Computed values

When an yttrium-on-aluminum substitution adjacent to an yttrium-on-aluminum substitution in alpha-alumina in R-3c (charge -1, spin 1/2, about C1 symmetry, nucleus: Al with 6 O at 1.81 to 1.99 Å, 4.73 Å from the atom with the most spin) is calculated with DD-PBE0 on HSE06 geometries (remark: the isotropic part lacks core polarization), the isotropic ²⁷Al hyperfine coupling a is 42.7 MHz and the axial ²⁷Al hyperfine coupling b (A∥ = a + 2b) is 1.49 MHz.
We ran r2SCAN on HSE06 geometries on a carbon-on-nitrogen substitution adjacent to a hafnium-on-aluminum substitution in wurtzite aluminum nitride (charge -1, spin 1/2, about Cs symmetry, nucleus: Al with 4 N at 1.85 to 1.91 Å, 5.29 Å from the atom with the most spin) (remark: the isotropic part lacks core polarization) and found that its isotropic ²⁷Al hyperfine coupling a is 34.4 MHz and its axial ²⁷Al hyperfine coupling b (A∥ = a + 2b) is 1.62 MHz.